Calculated properties

HSE12s gives Sn5Ge7 [P3] an average DOS within approximately ±0.4 eV of the Fermi level of 0.044 states/eV per atom.

GAM gives orthorhombic Ba3Ag5 [Cmcm, orthorhombic] an average DOS within approximately ±0.4 eV of the Fermi level of 0.522 states/eV per atom.

DFT (PBEsol) predicts that a neutral gallium-on-selenium antisite in TlSe-type In0.5Ga0.5Se [I4/mcm, tetragonal] (32 atoms per supercell) has an average DOS within approximately ±0.4 eV of the Fermi level of 0.131 states/eV per atom.

DFT (r2SCAN) gives rhombohedral MgVF6 [R-3, rhombohedral] (remark: doubtful: the cells may differ in a second way, such as a distortion that only some of them made, so their differences needn't come from the stated change) an average DOS within approximately ±0.4 eV of the Fermi level of 0.363 states/eV per atom.

hybrid DFT (HSE06) gives Sn substituting for Ga (9-fold site) in SrAu6Ga4 [P-6m2] (1 in 12) an average DOS within approximately ±0.4 eV of the Fermi level of 0.286 states/eV per atom.

r2SCAN+SOC gives lead replacing indium (16-fold site) in rhombohedral In6Al7 [R-3m, rhombohedral] (sublattice concentration 1/24) (remark: doubtful) an average DOS within approximately ±0.4 eV of the Fermi level of 0.384 states/eV per atom.

TM predicts that rhombohedral TlYbS2 [R-3m, rhombohedral] has an average DOS within approximately ±0.4 eV of the Fermi level of 0.508 states/eV per atom.

rVV10 predicts that a neutral lithium interstitial in trigonal NbVI6 [P-31m, trigonal] (24 atoms per supercell) (remark: doubtful: the cell isn't fully relaxed) has an average DOS within approximately ±0.4 eV of the Fermi level of 0.715 states/eV per atom, a spin polarization near the Fermi level of -7.56 %, a M_tot per cell of 4.617 μB and a largest single-site spin moment (m_max) of 2.331 μB.

r2SCAN+SOC predicts that L10 NbIr has an average DOS within approximately ±0.4 eV of the Fermi level of 0.821 states/eV per atom.

DFT (PBEsol) predicts that orthorhombic NiCo2Si2 [Pmma, orthorhombic] has an average DOS within approximately ±0.4 eV of the Fermi level of 0.619 states/eV per atom.

r2SCAN-L predicts that HfTi3N [Pmn21] has an average DOS within approximately ±0.4 eV of the Fermi level of 0.794 states/eV per atom.

r2SCAN-L predicts that boron replacing carbon in rhombohedral Hf2ZrC2 [R-3m, rhombohedral] (sublattice concentration 1/14) has an average DOS within approximately ±0.4 eV of the Fermi level of 0.493 states/eV per atom.

DFT (r2SCAN) predicts that rhombohedral Au3Cu2 [R-3m, rhombohedral] has an average DOS within approximately ±0.4 eV of the Fermi level of 0.294 states/eV per atom.

DFT (PBEsol) predicts that Re substituting for W in beta-WB [Cmcm] (1 in 14) has an average DOS within approximately ±0.4 eV of the Fermi level of 0.388 states/eV per atom.

hybrid DFT (HSE06) predicts that zinc replacing gold (11-fold site) in rhombohedral Au2CuSn [R3m, rhombohedral] (6.25% Zn-doped) has an average DOS within approximately ±0.4 eV of the Fermi level of 0.256 states/eV per atom.

DFT (r2SCAN) predicts that ruthenium replacing cobalt (next to 9 Co and 3 Ni) in rhombohedral Co2NiAl [R3m, rhombohedral] (6.25% Ru-doped) has an average DOS within approximately ±0.4 eV of the Fermi level of 0.758 states/eV per atom, a spin polarization near the Fermi level of -45.70 %, a M_tot per cell of 29.65 μB and a largest single-site spin moment (m_max) of 1.996 μB.